{"formula": "cubic SrZrO3", "case": "at a pressure of 6 GPa", "xc": "GW (G0W0 from PBE)", "computed smallest direct gap [eV]": 5.296}
{"formula": "rocksalt GeC", "xc": "DFT-PBEsol", "volume [Å³/atom]": 10}
{"formula": "SnMoS4", "sg": "Cm", "case": "+1.6% uniaxial strain along [010], other dimensions held", "xc": "PBE+D3(BJ)", "density of states within about 0.2 eV of the Fermi level [states/eV per atom]": 0.317, "energy relative to the unstrained cell [meV/atom]": 1.855, "uniaxial stress, positive in tension [GPa]": 2.135}
{"formula": "CaSb2", "sg": "P21/m", "xc": "DFT-PBEsol", "mean distance from the Ca site to its 6 nearest neighbours [Å]": 3.230}